Calculated properties

We ran GFN1-xTB (tight binding) on ordered Sn0.3125Ge0.0625Si0.625 [P2, no. 3] (-1% (100) biaxial strain) and found that its V/N is 24.2 Å³/atom.
We ran mBJ on Ge2O6Zr [C222, no. 21] and found that its harmonic mean of the directional hole effective masses is 4.828 m_0.
We ran r²SCAN+D3(BJ) on AlBiSb2Te6 [R3m, no. 160] (+2.4% (0001) biaxial strain) and found that its cell length a is 4.326 angstrom, its lattice parameter c is 60.14 angstrom, its density is 6.365 g/cm^3, its mean nearest-neighbor separation is 2.992 angstrom, its shortest center-to-vertex distance in the Al coordination polyhedron is 2.806 angstrom and its maximum distance from Al to its first-shell neighbors is 3.025 angstrom.
When FeNiSSe [Pmm2, no. 25] (-1% (001) biaxial strain) is calculated with LDA, the magnetic moment per atom is 0.00 μB per atom.
We ran PBE on ordered GaAs0.25Sb0.75 [Amm2, no. 38] and found that its lowest optical-branch frequency at the BZ center (negative for an imaginary mode) is 43.26 cm-1.
We ran PBE on Be3MgO4 [Amm2] and found that its effective mass of electrons is 0.49 m_0.
We ran PBE on RuCuAl2 [Cmmm] and found that its density of states within about 0.4 eV of the Fermi energy is 0.310 states/eV per atom.
We ran PBEsol on CoNiPd2 [P-6m2, no. 187] (remark: doubtful) and found that its lattice parameter c is 8.350 angstrom.
We ran GW (G0W0 from PBEsol) on Na2NbO6Ta [R-3, no. 148] (-3% [0001] uniaxial strain) and found that its calculated Eg^dir is 3.538 eV.
We ran MACE-MPA-0 (machine-learned potential) on Bi2Ni3Sn2 [Cm, no. 8] (-2% (010) biaxial strain) and found that its E_strain is 5.824 meV atom⁻¹ and its direction-averaged in-plane stress σip (positive for tension) is -2.475 GPa.
When O6PbSnSr2 [I4/m, no. 87] is calculated with r²SCAN, the V/N is 14.1 Å³/atom.
We ran PBEsol on ordered Sn0.25Si0.75C [P3m1, no. 156] and found that its E_f is 0.11 eV per atom.
We ran r²SCAN on Cu2In2S3Se [C2, no. 5] and found that its Debye characteristic temperature from elastic data is 272.7 K.
When CdO10Sn4Zn [Amm2, no. 38] (in the unit cell of MgZnSn4O10) is calculated with r²SCAN, the effective mass of electrons is 0.25 m_0.
We ran PBE on PbZn2PSb [P4mm] (at 3 GPa) and found that its V/N is 24.3 Å³/atom.
When ordered Sn0.5Ge0.5 [P63mc, no. 186] is calculated with r²SCAN (remark: without LO-TO splitting), the ω_max(Γ) is 238 cm-1.
We ran HSE03 on C2HfSi [P63mc, no. 186] and found that its calculated bandgap is 1.57 eV.
We ran MACE-MPA-0 (machine-learned potential) on Co3PdSi4 [R3, no. 146] (remark: without LO-TO splitting) and found that its ω_max(Γ) is 388 cm-1.
When Cu3Au-type CdPt3 is calculated with MACE-MPA-0 (machine-learned potential), the GH is 58.03 GPa, the E_VRH is 156.4 GPa, the elastic tensor component C11 is 220.6 GPa, the elastic tensor component C12 is 145.7 GPa, the elastic tensor component C44 is 77.83 GPa and the Poisson's ratio νH in the Hill approximation is 0.347.
We ran PBEsol on CoIr7Ti4 [C2/m, no. 12] (pressurized to 5 GPa) and found that its V/N is 14.8 Å³/atom.
We ran r²SCAN on AlGaInO6Sc [Cm, no. 8] (remark: doubtful) and found that its harmonic mean of the directional hole effective masses is 2.995 m_0.
When HfTiNi2Sn2 [Pmn21] (+1.5% biaxial strain in the (100) plane) is calculated with PBE, the lowest optical-branch frequency at the BZ center (negative for an imaginary mode) is 77.65 cm-1.
We ran PET-OMat-S (machine-learned potential) on AsGaInSb [R3m, no. 160] (in the unit cell of InGaPSb) and found that its lowest optical-branch frequency at the BZ center (negative for an imaginary mode) is 35.16 cm-1.
When Co4F3Li3O4 [I4/mmm, no. 139] is calculated with PET-OMat-S (machine-learned potential), the V/N is 9.4 Å³/atom.